formula & space group & case & theory & H···N distance to the nearest acceptor that the N–H bond points toward [Å] & N···N distance to the nearest acceptor that the N–H bond points toward [Å] & θ(N-H...N) to the closest acceptor in front of the N-H bond [°] \\
\hline
h-BN & P63/mmc & N on B's site next to interstitial H, at the measured lattice, charge 0, Cs symmetry, atom: the defect's H, with 1 N as neighbours & r²SCAN & 2.01 & 2.4 & 100 \\